Q: What does PET-OMAD-S (machine-learned potential) give for Ir2B3 (C2/m) (+0.75% uniaxial strain along [001])?
A: The strain energy E_s is 0.450 meV atom⁻¹ and the uniaxial stress (+ tensile, − compressive) is 1.972 GPa.

Task: estimate the SevenNet-0 (machine-learned potential) result for tetragonal Pb4SnSe5 (I4/mmm) (+1.6% equibiaxial strain in (001)).
Answer: strain energy E_s 4.762 meV atom⁻¹ and direction-averaged in-plane stress σ_ip (positive for tension) 1.530 GPa

Task: estimate the MACE-MPA-0 (machine-learned potential) result for tetragonal Ba2TiMnSb4 (I-4m2) (under +1.5% shear between [110] and [001]).
Answer: strain energy E_s -0.592 meV atom⁻¹ and shear stress 0.281 GPa

Q: What does r²SCAN give for trigonal GaAlAsSb (P3m1) (+1.6% equibiaxial strain in (0001))?
A: The strain energy E_s is 5.951 meV atom⁻¹ and the direction-averaged in-plane stress σ_ip (positive for tension) is 2.302 GPa.

Task: estimate the Stillinger-Weber (force field) result for trigonal CdHgS2 (P3m1) ((10-10) in-plane biaxial strain of -3.6%, no out-of-plane cell relaxation).
Answer: strain energy E_s 32.67 meV atom⁻¹ and direction-averaged in-plane stress σ_ip (positive for tension) -6.202 GPa

Q: What does MACE-MPA-0 (machine-learned potential) give for a sheet of VGe2As (+1% biaxial strain in its plane)?
A: The strain energy E_s is 1.079 meV atom⁻¹ and the average in-plane stress (tensile positive) is 0.527 N/m.

Task: estimate the PET-MAD-S 1.6 (machine-learned potential) result for LiBO2 (P21/c) (-1.5% biaxial strain in the (001) plane).
Answer: strain energy E_s 2.088 meV atom⁻¹ and direction-averaged in-plane stress σ_ip (positive for tension) -2.199 GPa

Task: estimate the PET-OMat-S (machine-learned potential) result for orthorhombic Sb3N5 (Cmcm) (+2.4% strain along [001], no Poisson relaxation).
Answer: strain energy E_s 6.867 meV atom⁻¹ and uniaxial stress (+ tensile, − compressive) 6.281 GPa

Task: estimate the SevenNet-l3i5 (machine-learned potential) result for MnS2 (Pnnm) (+4.5% biaxial strain in the (001) plane, other dimensions held).
Answer: strain energy E_s 43.62 meV atom⁻¹ and direction-averaged in-plane stress σ_ip (positive for tension) 9.011 GPa

Q: What does PW91 give for tetragonal CePd2Si2 (I4/mmm) (-1.6% equibiaxial strain in (001)) (remark: doubtful: it includes the strain energy of another functional's geometry)?
A: The strain energy E_s is 14.54 meV atom⁻¹.

Q: What does GGA-PBEsol give for 6H-SiC (P63mc) (+2% equibiaxial strain in (0001)) (remark: doubtful)?
A: The strain energy E_s is 14.63 meV atom⁻¹.

Task: estimate the GGA-PBE result for PbHfS3 (Pnma) (-0.5% uniaxial strain along [010]).
Answer: strain energy E_s 0.175 meV atom⁻¹ and uniaxial stress (+ tensile, − compressive) -0.456 GPa

Task: estimate the SevenNet-l3i5 (machine-learned potential) result for tetragonal Hf2Zr3O10 (I4/mmm) (+1.5% equibiaxial strain in (001)).
Answer: strain energy E_s 8.931 meV atom⁻¹ and direction-averaged in-plane stress σ_ip (positive for tension) 8.549 GPa

Q: What does PET-OMat-S (machine-learned potential) give for orthorhombic Ru11Pt (Pmm2) (-0.75% uniaxial deformation along [100])?
A: The strain energy E_s is 1.105 meV atom⁻¹ and the uniaxial stress (+ tensile, − compressive) is -3.428 GPa.

Q: What does BLYP give for tetragonal MgAg2SiS4 (I-4) (+4.5% equibiaxial strain in (001))?
A: The strain energy E_s is 13.92 meV atom⁻¹ and the direction-averaged in-plane stress σ_ip (positive for tension) is 2.051 GPa.

Q: What does GGA-PBE give for trigonal MgZnSe2 (P3m1) ((0001) in-plane biaxial strain of +1.6%, no out-of-plane cell relaxation)?
A: The strain energy E_s is 4.217 meV atom⁻¹ and the direction-averaged in-plane stress σ_ip (positive for tension) is 1.745 GPa.

Q: What does PET-OMat-S (machine-learned potential) give for cubic TiCo2Be (Fm-3m) (+1.5% equibiaxial strain in (110))?
A: The strain energy E_s is 5.111 meV atom⁻¹ and the direction-averaged in-plane stress σ_ip (positive for tension) is 4.847 GPa.

Q: What does rev-vdW-DF2 give for a sheet of CaH4ZnO4 (-1% biaxial strain in its plane)?
A: The strain energy E_s is 0.900 meV atom⁻¹ and the average in-plane stress (tensile positive) is -0.729 N/m.

Task: estimate the PET-OMAD-S (machine-learned potential) result for Pb2ZrSnO6 (Amm2) (-2.25% biaxial strain in the (100) plane).
Answer: strain energy E_s 13.49 meV atom⁻¹ and direction-averaged in-plane stress σ_ip (positive for tension) -7.235 GPa

Task: estimate the PET-MAD-S 1.6 (machine-learned potential) result for tetragonal HfO2 ((100) in-plane biaxial strain of -3.6%, no out-of-plane cell relaxation).
Answer: strain energy E_s 41.64 meV atom⁻¹ and direction-averaged in-plane stress σ_ip (positive for tension) -18.41 GPa

Task: estimate the GGA-PBEsol result for orthorhombic Ag7Cd (Cmmm) (+2% equibiaxial strain in (010)) (remark: doubtful).
Answer: strain energy E_s 4.277 meV atom⁻¹

Q: What does PET-OMat-S (machine-learned potential) give for orthorhombic Ta2NbN3 (Pmc21) (+0.5% equibiaxial strain in (100))?
A: The strain energy E_s is 1.096 meV atom⁻¹ and the direction-averaged in-plane stress σ_ip (positive for tension) is 3.040 GPa.

Q: What does MACE-MPA-0 (machine-learned potential) give for rhombohedral Sc3BiO6 (R3) (+1.5% strain along [0001], no Poisson relaxation)?
A: The strain energy E_s is 1.855 meV atom⁻¹ and the uniaxial stress (+ tensile, − compressive) is 2.994 GPa.

Task: estimate the DFT-LDA result for monoclinic ZnSnO3 (C2/m) (+1.5% uniaxial deformation along [001]).
Answer: strain energy E_s 0.773 meV atom⁻¹ and uniaxial stress (+ tensile, − compressive) 1.646 GPa